DFT results

Within r2SCAN+rVV10, the band of the scissor of CH2 bonded to C and Ru (mixed with the C-C stretch of CH2 bonded to C and Ru; antisymmetric deformation of CH3 bonded to C; 2 modes per cell) at the reacting site after the step O-H* + Ru(EtCp)(dmpd) → O-Ru(dmpd)* + EtCpH (dmpd = 2,4-dimethylpentadienyl) on (101)-oriented alpha-cristobalite SiO₂ with 4.9 Q3 Si-OH surface sites per nm² (1.6 nm² cell) (remark: such values missed their lab check in r2SCAN+rVV10; the product may have lower forms) is found to have an intensity-weighted average harmonic wavenumber of 1512 1/cm.

Within rev-vdW-DF2, the band of the antisymmetric C-H stretch of CH3 bonded to Pt (2 modes per cell) at the reacting site after the step Pt(MeCp)Me3 → Pt(MeCp)Me2* + Me* on clean Mo(110) (1.1 nm² cell) (remark: such values missed their lab check in r2SCAN+rVV10; other bonds also changed, which the equation doesn't show; the product may have lower forms) is found to have an intensity-weighted average harmonic wavenumber of 3018 1/cm.

As_N-P_N in gallium mononitride (charge +1, C1 symmetry, local vibrational mode: the 3rd highest of 3, mainly a stretch of Ga-P, in a phonon gap) was studied in r²SCAN (remark: its lab check passed, but had no case like this), where its ν_harm equals 401 1/cm.

The band of the antisymmetric stretch of H bonded to Ru and Si (mixed with the bend of SiH bonded to three Ru; symmetric stretch of H bonded to Ru and Si; one mode per cell) at the reacting site before the step SiH3* → SiH2* + H* (earlier: SiH4 dissociates at its bond to H) on clean Ru(0001) (1.0 nm² cell) was studied in rev-vdW-DF2 (remark: such values missed their lab check in r2SCAN+rVV10; other bonds also changed, which the equation doesn't show), where its ν̃_harm equals 663 1/cm.